Calculated properties

At the a mean-field microkinetic model on optB88-vdW//rev-vdW-DF2 (worse than guessing on published processes) level, thermal ALD of Ru on Ru(0001) using RuH₂(PF₃)₄ and (CH₃)₂NNH₂ (doses: 10 Pa for 2 s then 100 Pa for 10 s, with 5 s purges) (remark: this model missed its lab check; unlimited, CVD-like growth from an endless supply of gas, with solid C favoured; not yet steady) shows a net Ru GPC at 200 °C of 0.29 atoms/nm².